First-principles data

r2SCAN predicts that a Ga atom (bonded to 5 O; 3.49 Å from the defect) at an O vacancy (charge +2; the missing O was bonded to 2 In and 2 Ga; nearest metals In at 2.2 Å, Ga at 2.2 Å, Ga at 2.3 Å, In at 2.4 Å and In at 3.0 Å) in amorphous InGaZnO_x (In/Ga/Zn molar ratio 3/2/1) (remark: such values missed their lab check; a learned potential made the glass; includes a lasting rearrangement of the glass) has a quadrupole coupling C_Q of ⁷¹Ga of 31.8 MHz and a field-gradient asymmetry η of 0.34.
DD-RSH-CAM predicts that Ba on In's site in ZnInGaO4 (space group R3m) (remark: a lower state may be missing; the host's gap may be too wide; this method missed its lab check) has a transition level above valence band (0/-1) of 1.61 eV and a transition level below conduction band (0/-1) of 2.86 eV.
rev-vdW-DF2 on r²SCAN+rVV10 geometries predicts that lone Bi adatom on a suspended 1T-PtSe2 sheet, one layer thick, with a single Pt vacancy (remark: not checked against measurements) has a barrier to pass through the sheet from where it lands (from above) of 1.17 eV and a barrier to pass through the sheet from where it lands (from below) of 2.55 eV.
rev-vdW-DF2 gives CH3NCH2(ads) on NiSi(111) with Ni/Si termination a zero-point energy change on adsorption of 0.08 eV, a net Bader charge on the adsorbate of -1.38 e, a work function change on adsorption (one adsorbate per 1.16 nm²) of -0.68 eV and a highest harmonic wavenumber of the adsorbate of 3016 cm-1.
r²SCAN ΔSCF on r²SCAN+rVV10 geometries gives a surface Ru atom (bonded to 6 Al and 4 Ru, and to C of the adsorbate; 0.1 Å above the adsorbate-free surface's top heavy atom; one of 2 alike) beside reacted Cr(CO)6 (split into C5CrO5 (on Al and Ru) and CO (on Al and Ru)) on clean RuAl(110) (θ = 1.00 nm⁻²) (remark: its lab check passed, but had no case like this; other products may be lower) a core-level Ru 3d5/2 binding-energy shift (relative to the substrate's own line) of 0.04 eV, an initial-state part of the Ru 3d5/2 shift (relative to the substrate's own line) of 0.05 eV and a final-state (screening) part of the Ru 3d5/2 shift (relative to the substrate's own line) of -0.01 eV.
optB86b-vdW on r²SCAN geometries gives Cu migration by the vacancy mechanism in NbN (space group P-6m2) (on Nb's site, paired with a vacancy of Nb, rich limits set by the pure elements or spontaneous vacancies, ignoring other compounds) (remark: the same calculation in r2SCAN missed its lab check; diffusion in real samples may be far faster) an activation energy of diffusion with equilibrium vacancies (Nb-rich) of 5.66 eV and an activation energy of diffusion with equilibrium vacancies (N-rich) of 2.98 eV.
PBE0-D3(BJ)//ωB97X-D3(BJ) predicts that the gas-phase electron-impact dissociative ionization TiCl4(CO) + e⁻ → Cl⁺ + TiCl3(CO) + 2e⁻ (remark: not checked against measurements) has a thermochemical threshold energy at 0 K of 16.22 eV.
rev-vdW-DF2 on r²SCAN+rVV10 geometries predicts that the reaction Al-O + H2O → Al-OH + H-O of one molecule with one Al-O bond in Al3O3N with an amorphous structure (avg. over 2 typical bond sites) (remark: barely checked against measurements; a learned potential made the glass; probably about 0.2 eV too low, to judge by coupled cluster on molecules; the search is unsure in glasses with a metal; many such bonds gave no path; the molecule may have easier ways to react; at some sites the attacked bond doesn't fully break; at some sites it includes a lasting rearrangement of the glass) has a transition-state energy (relative to the free gas and the empty glass) of 1.73 eV.
r2SCAN gives orthorhombic antipolar HfO2 (space group No. 61, Pbca) containing magnesium on 3.12% of its cation sites and charge-balancing oxygen vacancies on 1.56% of its O sites (lattice-matched to the polar phase's (001) plane under -2% biaxial strain, own minimum-energy orientation, cation disorder from a single Hf31MgO63 SQS) (remark: not checked against measurements) a calculated band gap (counting any defect levels) of 4.44 eV.
rev-vdW-DF2//r²SCAN+rVV10 gives the etch step HCl(g) → Cl (on 1 Si) + H (on 1 N) (HCl splitting its H-Cl bond, starting over Si and N) on clean β-Si3N4(10-10) surface (1.32 nm² supercell) (remark: not checked against measurements; a barrierless path may exist) an activation barrier (from the adsorbed state) of 0.09 eV and a transition-state energy (relative to the separated reactants) of -0.54 eV.
rev-vdW-DF2//r²SCAN+rVV10 predicts that F-modified α-quartz SiO2(0001) with F in place of 9.7 OH per nm², on a surface of 9.7 geminal silanols per nm² (surface unit cell of 1.44 nm²) has a shift of the vacuum level from the unmodified surface (against the potential deep in the slab) of 0.91 eV.
HSE06 predicts that the Al_Zr defect in Pb2ZrTiO6 (lead zirconium titanium oxide) (space group R3m) has a distance from the Al atom to its nearest neighbour, O (charge +3) of 1.80 Å, a displacement of the Al atom from the lattice site (charge +3) of 0.28 Å, a distance from the Al atom to its nearest neighbour, O (charge -1) of 1.86 Å and a displacement of the Al atom from the lattice site (charge -1) of 0.18 Å.
RPBE predicts that the C11b MoSi2(110) / 15.5 O atoms per nm² / C11b MoSi2(110) junction (listed from the bottom up, close-packed rows parallel) (remark: the same calculation in r2SCAN missed its lab check; an idealized interface; the parted faces rebuild; a small or negative work is unsure; a lower structure may exist) has a work of separation (at the weakest cut) of -0.07 J/m².
RPBE gives Ti_6 cluster on the clean TiC(100) surface (without surface reaction) (remark: the same calculation in r2SCAN+rVV10 missed its lab check; a larger cell may hold a lower, longer shape; rests on an intact structure that is metastable against reacting with the surface) an energy of the heaped or upright form less the flat-lying form of 0.37 eV.
r²SCAN+rVV10//rev-vdW-DF2 predicts that CHCHCHCHCC on Mo/N-terminated β-Mo2N(001) (remark: the same calculation in rev-vdW-DF2 missed its lab check) has a formation energy (against CH4(g) and H2(g)) of 6.22 eV.
B2GP-PLYP-D3(BJ)//ωB97X-D3(BJ) predicts that gaseous pyrrole has a vertical ionization energy of 8.33 eV and an adiabatic ionization energy of 8.11 eV.